DFT results

[r²SCAN + harmonic transition-state theory] zirconium disilicide (space group Cmcm), S hopping between interstitial positions, S on the Si site with that atom kicked out in the ground state, along the fastest diffusion direction, [100], at 1 bar S2, assuming a dilute solution and no compound formation (remark: not checked against measurements; one saddle of the network is mostly a move of host atoms, with an assumed prefactor): base-10 logarithm of the permeability in atoms per meter per second at 100 °C = -32.3, base-10 logarithm of the permeability in atoms per meter per second at 400 °C = -10.2, base-10 logarithm of the permeability in atoms per meter per second at 800 °C = 0.2